Formula, Space group, Case, Functional, Magnetization M [Bohr magnetons per atom]
SnFe2Ti, P4/mmm, on the lattice of TiFe2Al, BEEF-vdW, 0.0